Simulation summary

1. rhombohedral PdPt2Sb2 [#166], ε_[1-100] = -2%, uniaxial: r²SCAN lowest optical phonon frequency at Γ (imaginary shown as negative) 66.67 cm^-1
2. Ta3NbN4 [Pmm2]: PBEsol lowest optical phonon frequency at Γ (imaginary shown as negative) 157.7 cm^-1
3. rhombohedral NbMoCN [#160], at p = 2.5 GPa: PET-OMAD-S (machine-learned potential) (remark: without LO-TO splitting) highest-frequency Γ mode without LO–TO splitting 703 cm^-1
4. TiAl3Co4 [Im-3m]: AM05 (remark: doubtful: it includes the strain energy of another functional's geometry) ΔE_mix vs. Pm-3m TiCo and Pm-3m AlCo -44.45 meV atom⁻¹